Simulation summary

Ge3O4 (space group Pbam); HSE06; calculated band gap: 2.34 eV
HfRuCoZn (space group #216), with the lattice vectors of HfRuCoAl; PBEsol+SOC; calculated band gap: 0.00 eV
LaPt4Al3 (space group #166); HISS; calculated band gap: 0.00 eV
SrAl2S4 (space group #97), -1.6% biaxial strain parallel to (110); HSE06; calculated band gap: 4.93 eV
Zr2PdPt3Al2 (space group P3m1), on the lattice of Zr2PdNi3Al2; r²SCAN+SOC; calculated band gap: 0.00 eV
Bi2S2BrCl (space group Pmm2); r²SCAN+D4+SOC; calculated band gap: 1.10 eV
Ca3BBiO3 (space group #194); HSE06; calculated band gap: 2.58 eV
ScTiMn4 (space group F-43m), -1% biaxial strain in the (111) plane; PBEsol+DMFT; calculated band gap: 0.00 eV
Rb2PdF5 (space group P4/mmm), at 2.5 GPa; PBEsol; calculated band gap: 0.00 eV
LaLuScCu3 (space group #139); HISS; calculated band gap: 0.00 eV
ZrPd2O6 (space group #162); HSE06; calculated band gap: 2.74 eV
TiCuIn (space group #186), with the lattice vectors of HfCuIn; HSEsol; calculated band gap: 0.00 eV
TiNiGa (space group #189), +0.5% biaxial strain parallel to (10-10); PBEsol; calculated band gap: 0.00 eV
α-ZrSi (space group #62); r²SCAN+rVV10; calculated band gap: 0.00 eV; vs lab value: band gap = 0 eV (B27, metallic, no gap)
Al4GaNPAs3 (space group #8); HSE06; calculated band gap: 1.18 eV
Cd3Zn2SSe4 (space group #160); HSE06; calculated band gap: 1.65 eV
Hf4N (space group #65), with the lattice vectors of Ti4N; r²SCAN+rVV10; calculated band gap: 0.00 eV
Ga2Al3P3Sb2 (space group #44); PBEsol; calculated band gap: 0.76 eV
ZnAt2 (space group #164); HISS+SOC; calculated band gap: 1.50 eV
YSc2InN4 (space group #139), uniaxial strain ∥ [110]: -1%; evGW0@r²SCAN (remark: doubtful: the k-points may have missed a band edge, or a crossing of bands); calculated band gap: 1.73 eV
MgGa2SiN4 (space group #121), 6 GPa; HSE06; calculated band gap: 4.44 eV
wurtzite InN (space group P63mc), +1.8% shear strain between [1-100] and [11-20]; HSE06; calculated band gap: 0.65 eV; vs lab value: unstrained InN (wurtzite, P63mc): band gap = 0.7 eV (298 K, approximate)
Zn5STe4 (space group I-4m2); LDA; calculated band gap: 0.91 eV
Ca4MgTe4S (space group #71); revTPSS; calculated band gap: 1.75 eV